ZrB12 (Fm-3m), (001) surface, 7.4 Å film
functional: PBEsol
average nearest-neighbor distance ⟨dNN⟩: 1.741 angstrom
vertical distance between the film's topmost and bottommost nuclei: 6.079 angstrom
minimum distance between any two atoms: 1.645 angstrom

galena (lead sulfide) (Fm-3m), S_Pb^× center, 32 atoms per supercell
functional: r²SCAN
net spin magnetization integrated over the cell: 2 μ_B
largest atomic spin magnetic moment: 0.598 μ_B

Nb1 W1 (Cmmm)
functional: PBE
DOS near EF (about ±0.2 eV): 0.567 states/eV per atom
average Fermi velocity: 8.188 10⁵ m/s

Al1 As4 Ga3 (Cm), (010) facet, d_slab = 6.1 Å
functional: HSE06@PBE
computed minimum direct band gap: 1.222 eV
measured: Ga0.75Al0.25As (alloy, F-43m): band gap = 1.81 eV (film, 300 K, direct, reflectivity)

Si5 Sn1 (P2_1/m)
functional: r²SCAN
harmonic mean of the directional hole effective masses: 0.242 m0
highest Γ-point phonon frequency of the simulation cell: 504.9 cm^-1

α-quartz GeO2 (P3221), (0001) surface, 19.0 Å film
functional: PBE+rVV10L
EA: 4.98 eV

FeB-type lanthanum monosilicide (Pnma), (010) facet, d_slab = 4.0 Å
functional: PET-MAD-S 1.6 (machine-learned potential)
γ_surf: 0.99 J m⁻²

CrOCl (chromium(III) oxychloride), isolated sheet
functional: HSEsol
EA: 4.19 eV

In1 O7 Sc1 Si2 (C2), Pb_In center, 1/4 substitution
functional: PBE
net spin magnetization integrated over the cell: 1 μ_B
largest atomic spin magnetic moment: 0.259 μ_B

Co1 Cu4 (C2/m), (100) facet, d_slab = 3.6 Å
functional: PBEsol
work function Φ: 4.85 eV

Al1 As3 In4 P2 (R3m), (11-20) facet, d_slab = 6.4 Å
functional: PBE
γ_surf: 0.52 J m⁻²

ilmenite NaSbO3 (R-3), (11-20) surface, 5.3 Å film
functional: optB88-vdW
EA: 4.65 eV

NbMoSe4 (P-6m2)
functional: r²SCAN+D3(BJ)
unit-cell edge length a: 3.380 angstrom
cell parameter along the c axis: 12.88 angstrom

tetragonal BiOBr (P4/nmm), neutral Bi vacancy, 24-atom cell, from the pure elements
functional: LDA
defect formation enthalpy ΔHf: 6.72 eV

Al1 Bi1 V1 (P3_112), (0001) facet, d_slab = 12.1 Å
functional: WC
remark: doubtful
net magnetization: 0.18 μB/atom

GeSi3 (C2/m), (001) surface, 13.4 Å film, hydrogen-capped
functional: HSE06@PBE
computed electronic band gap: 1.64 eV